DFT results

Calculations on ScInO3 (scandium indium oxide) (Pna2_1) with PBE yield a ΔH_mix relative to In2O3 (Pbcn) and Sc2O3 (Pbcn) of 16.99 meV per atom.